- Ag2Li2TiS4 (space group I-42m, no. 121): GGA-PBEsol elastic constant C33 61.67 GPa, elastic constant C44 11.74 GPa, Poisson's ratio (Hill average) 0.352, longitudinal speed of sound in a polycrystal 4.350 km/s, transverse speed of sound in a polycrystal 2.079 km/s, elastic Debye temperature 255.6 K
- Sn2Si4C5Ge (space group Pmm2, no. 25): r²SCAN formation energy 0.32 eV per atom